Computed values

Crystal	Symmetry	Case	Theory	Remark	Result
rearranged configuration of clean monoclinic HfO2(001) after F-for-O substitution (0.9 O nm⁻², 2 F per O)	-	reaction O(surface) + 2 HF(g) → 2 F(surface) + H2O(g), cell area 1.05 nm²	RPBE//r²SCAN+rVV10	not checked against measurements; a rebuilt layer, which a real surface needn't reach	average reaction energy from zero to this coverage -2.50 eV
interstitial H in amorphous In-Ga-Zn oxide (In:Ga:Zn = 1:2:1)	-	171-atom sample no. 4	DFT-r2SCAN	a learned potential made the glass; the activation energy is too high, to judge by measurements	long-range migration barrier from the lowest-energy site, charge state +1 1.56 eV
MeOH adsorbed on hydroxylated wurtzite ZnO(10-10), with 3.0 terminal OH, 3.0 bridging OH and 3.0 H2O per nm²	-	undissociated, 0.75 molecules/nm²	r²SCAN+rVV10	-	net Bader charge of the adsorbate -0.02 e; vacuum energy level shift on adsorption -0.07 eV
an O vacancy with added 2 H near the interface of amorphous HfO2 on amorphous In3GaZn2O8	-	0.5 Å into the amorphous In3GaZn2O8 from interface 1	DFT-r2SCAN	one site in one model; the passivant doesn't stay bonded at the defect; this method missed its lab check	bond length O-H (q = +4) 0.974 Å; ωe of the O-H stretch, charge state +4 3595 cm⁻¹; anharmonic ν̃(O–H) stretch, charge state +4 3402 cm⁻¹; O-D stretch frequency in the harmonic approximation, charge state +4 2617 cm⁻¹; anharmonic O–D stretching-mode wavenumber (q = +4) 2514 cm⁻¹
β-Si3N4(0001) termination carrying 6.0 NH2 + 6.0 NH per nm²	-	F atom (in F4H2NW; bonded to W) of the adsorbed product of the step N-WF5* + NH3 → N-WF4(NH2)* + HF (earlier: WF6 binds at N-H and loses F as HF), 0.67 nm⁻² coverage	HSE06 ΔSCF on r²SCAN+rVV10 geometries	not checked against measurements; the product may have lower forms	F 1s core-electron binding energy shift (ΔCEBE) relative to F bound to W in an isolated WF6 molecule -6.14 eV
Nb2N	P-31m	Al migration by the vacancy mechanism, on Nb's site, paired with a vacancy of Nb	RPBE on r²SCAN geometries	the same calculation in r2SCAN missed its lab check	activation energy for diffusion with a frozen-in vacancy concentration 2.83 eV
hexafluoroacetylacetone (enol) adsorbed on α-cristobalite SiO2(101) with 2.4 OSiMe3 and 2.4 OH per nm²	-	coverage 0.61 per nm², reacted: C6H5O2F6 (with CH3 from the surface, on Si), 1 O-H bond opened and 1 O-H bond formed	HSE06-D3//r²SCAN+rVV10	not checked against measurements; one of several forms of this termination; other products may be lower	reactive chemisorption energy, gas-phase reference (negative = exothermic) -1.62 eV
2H-WS2	P63/mmc	Cl(S)-N(S) associate, 2H polytype, at the measured lattice, charge 0, C3v symmetry, local vibrational mode: the 3rd highest of 3, mostly of atoms other than the defect's N, in a phonon gap	DFT-r2SCAN	-	squared amplitude of the normalized mass-weighted eigenvector on a W atom 2.00 Å from the defect N, largest of 3 such values 0.27; 2nd largest fractional contribution to the mode kinetic energy among the 3 W neighbours 2.00 Å away from the N of the defect 0.27; squared amplitude of the normalised mass-weighted eigenvector on a W atom 2.00 Å from the defect N, 3rd largest of 3 such values 0.24; mode kinetic energy fraction on the defect N 0.02
bare Ru(0001)	-	HfCl4 adsorbed on a full inhibitor layer of pentanenitrile (bound by BuCN → C5H8N* + ½ H2; 2.5 per nm²), less one molecule per cell,, 1.57 nm² cell	transition-state theory on r²SCAN+rVV10	not checked against measurements; with estimated vibrations	Arrhenius activation energy for molecular desorption (250 °C) 3.54 eV; base-10 logarithm of the Arrhenius A factor for non-dissociative desorption in s⁻¹ at 250 °C 17.6; log10 k_des (k_des in s⁻¹) for desorption of the intact molecule at 150 °C -24.6; log10 k_des (k_des in s⁻¹) for desorption of the intact molecule at 250 °C -16.5; log10 k_des (k_des in s⁻¹) for desorption of the intact molecule at 350 °C -11.0
nitrided SiO2/Si(001)	-	Si dangling bond (backed by three Si, a centre of the Pb family) near the interface, 1.0 Å into the Si from interface 1, total charge 0, reaction: Si• + H2 → Si-H + H	DFT-r2SCAN	one path at one site in one model; the released atom ends up bonded, not free; the same calculation in HSE06 missed its lab check	energy of the initial state with respect to the neutral dangling bond plus free H2 0.78 eV; apparent reaction barrier measured from the isolated neutral dangling bond and gaseous H2 1.01 eV; energy change from the isolated neutral dangling bond and gaseous H2 to the final state 0.75 eV; ΔE(∞), reactants and products each at infinite separation 1.44 eV
O interstitial near the amorphous Al2O3/amorphous InGa3Zn2O8 interface	-	1.2 Å into the amorphous Al2O3 from interface 2, bonded to 1 Ga + 1 O + 1 Zn at charge +2, bonded to 2 Al + 1 Zn at charge -2	DFT-HSE06	one site in one model; a metastable level; includes a wider rearrangement of the stack; not converged with the cell's size; this method missed its lab check; includes rebonding	vertical transition level relative to the a-InGa3Zn2O8 valence band maximum, q = -1 → -2 3.69 eV; relaxation energy after the vertical transition from charge -1 to -2 1.88 eV; vertical transition level relative to the a-InGa3Zn2O8 valence band maximum, q = -2 → -1 0.35 eV; relaxation energy after the vertical transition from charge -2 to -1 1.45 eV; ΔQ (-1/-2) 11.9 amu^½ Å
neutral H atom interacting with a neutral Se atom in vacuum	-	pair energy minus the sum of the isolated-atom energies, lowest state found	scalar-relativistic r²SCAN	not checked against measurements	interaction potential at an internuclear distance of 1.2 Å -2.194 eV